crystal  case  method  result
hydroxylated monoclinic HfO2(-111), with 2.3 terminal OH and 2.3 bridging OH per nm²  reaction HfCp(NMe2)3 → Hf(C5H5)(NMe2)2* + NMe2* (HfCp(NMe2)3 = (cyclopentadienyl)tris(dimethylamido)hafnium), 1.31 nm² cell  r2SCAN+rVV10  Hf-O distance at the transition state (a bond that the reaction forms) 2.22 Å; N-Hf distance at the transition state (a bond that the reaction forms) 2.22 Å; Hf-N distance at the transition state (a bond that the reaction breaks) 3.20 Å; lower bound on the transition state's imaginary frequency 41 cm-1
α-cristobalite SiO2(101) with 4.9 Si-H per nm²  reaction HfCp(NMe2)3 → Hf(C5H5)(NMe2)2* + NMe2* (opening one of the surface's Si-O bonds; HfCp(NMe2)3 = (cyclopentadienyl)tris(dimethylamido)hafnium), 1.63 nm² cell  r2SCAN+rVV10  Hf-O distance at the transition state (a bond that the reaction forms) 2.21 Å; N-Si distance at the transition state (a bond that the reaction forms) 1.90 Å; Hf-N distance at the transition state (a bond that the reaction breaks) 2.34 Å; O-Si distance at the transition state (a bond that the reaction breaks) 2.57 Å; lower bound on the transition state's imaginary frequency 132 cm-1